Calculated properties

Task: estimate the PBE result for a (10-10)-oriented Sn3SeTe2 surface (space group P-3m1) (7.6 Å thick).
Answer: VBM depth below vacuum 4.5 eV

Q: What does PBEsol give for ScGa2AlN4 (space group P2/m)?
A: The Hill-averaged shear modulus GH is 134.6 GPa, the E_VRH is 337.9 GPa, the maximum zone-centre phonon frequency ω_max of the modelled cell is 700.0 cm⁻¹, the Poisson's ratio (Voigt–Reuss–Hill average) is 0.255, the vL (polycrystal) is 8.428 km/s and the transverse wave speed cT in a polycrystalline solid is 4.832 km/s.

Task: estimate the PBEsol result for Sc substituting for Ti in C15 TiCo2 (space group Fd-3m) (12.5% Sc).
Answer: lattice parameter a 6.589 Å, average distance from the dopant site to its 16 nearest neighbors 2.796 Å and atomic volume change ΔΩ/Ω0 1.170 %

Q: What does PBE give for the (100) surface of LiMnAs (space group P4/nmm) (7.6 Å film) (remark: not the ground state)?
A: The theoretical bandgap is 0.0 eV.

Q: What does r2SCAN give for SnSi4C3Ge2 (space group P3m1)?
A: The electronic density of states near the Fermi level (within about 0.4 eV) is 0.110 states/eV per atom.

Q: What does PBEsol give for the (010) surface of monoclinic HfO2 (space group P21/c) (5.1 Å film)?
A: The EA is 1.7 eV.
In experiments on HfO2 (phase not stated), the electron affinity is 2.5 eV.

Task: estimate the rev-vdW-DF2 result for ZnTiAs2S8 (space group C2).
Answer: theoretical largest eigenvalue gap in the neighborhood of the Fermi level 0.277 eV and theoretical HOMO-LUMO energy gap ΔEHL 0.277 eV

Task: estimate the HSE06 result for ScInGa2O6 (space group R3) (remark: doubtful: it includes the strain energy of another functional's geometry).
Answer: formation energy referenced to the R3c phases of ScGaO3 and InGaO3 3.185 meV per atom

Q: What does LDA give for ScSbSTe2 (space group R3m) (remark: doubtful)?
A: The electronic density of states near the Fermi level (within about 0.2 eV) is 0.022 states/eV per atom.

Task: estimate the PBEsol result for gallium incorporated on the iron sublattice in Co2FeAl (space group Fm-3m) (on 1 of 8 sublattice sites) (remark: doubtful: the average over energy may be far from the value at the Fermi level itself, and can even change the other way).
Answer: near-EF spin polarization 3.07 %

Q: What does PBEsol give for thallium incorporated on the mercury sublattice (site 1 of 2) in Hg5In2Te8 (space group I-4m2) (on 1 of 10 sublattice sites)?
A: The theoretical HOMO-LUMO energy gap ΔEHL is 0.000 eV.

Task: estimate the PBEsol result for a (010)-oriented HfSiO4 surface (space group Cmmm) (16.4 Å thick).
Answer: EA 5.5 eV

Task: estimate the RPBE result for a sheet of WSSe (space group P-3m1) (1L nanosheet) (remark: doubtful).
Answer: VBM depth below vacuum 4.9 eV

Task: estimate the MACE-MPA-0 (machine-learned potential) result for a (11-20)-oriented Li2SnN2 surface (space group P-3m1) (6.5 Å thick).
Answer: surface energy 1.2 J/m²

Task: estimate the PBEsol result for MgZn5S3Te3 (space group P31m).
Answer: cell volume per atom 24 Å3/atom

Q: What does WC give for the (001) surface of B20 CoSi (space group P213) (6.6 Å film) (remark: doubtful: it includes the strain energy of another functional's geometry)?
A: The surface energy is 2.3 J/m².

Task: estimate the PBE result for a (010)-oriented CuGaSSe surface (space group Cc) (3.8 Å thick).
Answer: EA 3.6 eV

Task: estimate the PBEsol result for Mo substituting for Hf in HfTiN2 (space group P4/mmm) (1 in 8).
Answer: electronic density of states near the Fermi level (within about 0.4 eV) 0.385 states/eV per atom

Q: What does PBE+D3(BJ) give for a (010)-oriented SnGe5 surface (space group Imm2) (slab thickness 6.2 Å, H-passivated)?
A: The EA is 3.7 eV.

Task: estimate the HSEsol result for TaNbV2O10 (space group Pm).
Answer: theoretical largest eigenvalue gap in the neighborhood of the Fermi level 3.126 eV and theoretical HOMO-LUMO energy gap ΔEHL 3.126 eV

Q: What does PET-OMAD-S (machine-learned potential) give for Zn4SO3 (space group Pm-3m) (remark: doubtful: the cell and its end members may not have kept one structure)?
A: The formation energy referenced to the Fm-3m phases of ZnO and ZnS is 189.0 meV per atom.

Task: estimate the PBEsol result for a (110)-oriented zinc-blende GaBi surface (13.4 Å thick) (remark: doubtful).
Answer: electronic density of states near the Fermi level (within about 0.2 eV) 0.047 states/eV per atom

Q: What does PBE give for WIrO4 (space group Cmmm) (remark: without LO-TO splitting)?
A: The highest optical phonon frequency at Γ is 716 cm⁻¹.

Task: estimate the PW91 result for a (001)-oriented rock-salt ZrN surface (space group Fm-3m) (20.5 Å thick) (remark: doubtful: it includes the strain energy of another functional's geometry).
Answer: surface energy 1.3 J/m²